{"compound": "Sr2Mg4InSn3", "space_group": "P-4m2, no. 115", "method": "r²SCAN", "optical dielectric constant (real part, 633 nm)": 11, "ε″(633 nm)": 15}
{"compound": "V4O3F9", "space_group": "P1, no. 1", "method": "r²SCAN+U", "computed direct gap Eg^dir [eV]": 1.02}
{"compound": "rock-salt LaAs", "space_group": "Fm-3m", "method": "r²SCAN+rVV10", "average Bader volume of La [Å^3]": 23.0, "average Bader volume of As [Å^3]": 35.9}
{"compound": "MoSi2-type Zr2Pd", "space_group": "I4/mmm, no. 139", "method": "r²SCAN", "spectral width of the indefinite-permittivity range [eV]": 0.00, "average interband dielectric loss factor ε″ over the 800–2500 nm band": 35}
{"compound": "Sr2Ca6Mn8O23", "space_group": "Pmm2", "method": "HSE", "size of the largest magnetic moment inside any manganese atomic sphere [Bohr magnetons]": 3.02}
{"compound": "TiNi9Zn2", "space_group": "P4/mmm", "method": "r²SCAN", "R at λ = 450 nm [%]": 60, "R at λ = 550 nm [%]": 65, "R at λ = 633 nm [%]": 71, "R at λ = 650 nm [%]": 72}
{"compound": "Mg6Pt5Au", "space_group": "Cmmm", "method": "r²SCAN", "C44 [GPa]": 80.6, "C55 [GPa]": 80.7, "C66 [GPa]": 73.9}
{"compound": "Sc4P2SeS", "space_group": "I-4m2, no. 119", "method": "r²SCAN", "Sc 3d PDOS per atom integrated over occupied states": 1.9, "scandium 3d band centre (filled states only, Fermi level at zero) [eV]": -3.48, "P 3p PDOS per atom integrated over occupied states": 4.1, "phosphorus 3p band centre (filled states only, Fermi level at zero) [eV]": -3.51, "Se 4p PDOS per atom integrated over occupied states": 4.7, "selenium 4p band centre (filled states only, Fermi level at zero) [eV]": -5.09}
{"compound": "ScRh6As4", "space_group": "P-6m2, no. 187", "method": "r²SCAN", "mean atomic volume [A^3/atom]": 15}
{"compound": "BaBiO2(NO3)", "space_group": "Cm", "method": "HSE", "computed electronic band gap [eV]": 3.4}
{"compound": "Zr3Ti2In3", "space_group": "P63/mcm", "method": "r²SCAN", "average Zr Bader charge [e]": 0.99, "average Ti Bader charge [e]": 0.97, "average In Bader charge [e]": -1.64}
{"compound": "RbU3O9", "space_group": "Cmmm, no. 65", "method": "r²SCAN+U", "mean atomic volume [A^3/atom]": 18}